Calculated properties

compound  symmetry  method  states at the Fermi level [per eV per atom]
monoclinic Au2GeSr2  C2/m, no. 12  DFT (r2SCAN)  0.43
tetragonal Cu4P3Y  P4/mmm, no. 123  DFT (r2SCAN)  0.14
Ba2In15Sn2  R-3m  DFT (r2SCAN)  0.43
tetragonal Co2Hf3Ru  P4/mmm, no. 123  DFT (r2SCAN)  0.36
tetragonal FeLiP  P4/nmm, no. 129  DFT (r2SCAN)  0.11
tetragonal AsGe3Pt4Sr2  P-4m2, no. 115  DFT (r2SCAN)  0.42
tetragonal AgAs4GeSn2  I-42m, no. 121  r²SCAN+rVV10  0.28
Sc2Zn3In  Fmmm  DFT (r2SCAN)  0.50
monoclinic La8Mg2Zn  C2/m, no. 12  DFT (r2SCAN)  1.02
monoclinic Ba3O40Pd20  Cm, no. 8  DFT (r2SCAN)  0.29
tetragonal Ru3TiZr2  P4/mmm, no. 123  DFT (r2SCAN)  0.24
tetragonal Au4BiSn3Sr2  P-4m2, no. 115  DFT (r2SCAN)  0.38
tetragonal Ge2Ni11Se4  P4mm, no. 99  r²SCAN+rVV10  0.45
orthorhombic Ni4Sc3Si4  Immm, no. 71  DFT (r2SCAN)  0.50
tetragonal Pt9Sc2Ti  P4/mmm, no. 123  DFT (r2SCAN)  0.55
tetragonal GaIr2Mo  P4/mmm, no. 123  DFT (r2SCAN)  0.35
Cu3FeCr8Se16  P-4m2  DFT (r2SCAN)  0.23
tetragonal As4La2PdPt3  P-4m2, no. 115  DFT (r2SCAN)  0.26
tetragonal Ag2RuSc2  I4/mmm, no. 139  DFT (r2SCAN)  0.49
Ca3Cu2In7  R-3m  DFT (r2SCAN)  0.36
monoclinic Ni3Si5Zn  C2/c, no. 15  DFT (r2SCAN)  0.22
B2 OsZr  -  DFT (r2SCAN)  0.18
tetragonal Ni6TiZn  P4/mmm, no. 123  DFT (r2SCAN)  0.69
monoclinic MnNi2Te6  C2/m, no. 12  r²SCAN+rVV10  0.51
PdCu3Ga8  Pm-3m  DFT (r2SCAN)  0.29
monoclinic AuNiSn4  P21/c, no. 14  DFT (r2SCAN)  0.38
tetragonal Ge3Ti5  I4/mcm, no. 140  DFT (r2SCAN)  0.71
L12 Rh3Sc  -  DFT (r2SCAN)  0.87
tetragonal BaCa2NiSr  P4/mmm, no. 123  DFT (r2SCAN)  0.72
Ca3PdSb3  C2/m  r²SCAN+rVV10  0.38
orthorhombic AlMgY3  Cmcm, no. 63  DFT (r2SCAN)  0.58
rhombohedral Ca3InRh8  R3m, no. 160  DFT (r2SCAN)  0.89